First-principles data

r2SCAN+rVV10 run on Li2MgB4C4 [C2/c] finished: shear elastic modulus = 123 GPa, modulus of elasticity = 295 GPa
r2SCAN meta-GGA run on CaAu(1 0 1) surface [Pnma] finished: surface energy γ = 0.8 J m⁻²
the study of doping limits (r2SCAN, against HSE06's band edges) run on Ga27As25N2 [P1] finished: E_CBM − E_pin for n-type doping = -0.12 eV
r2SCAN meta-GGA run on strontium peroxide [Pna21] finished: shear elastic modulus = 33 GPa, modulus of elasticity = 85 GPa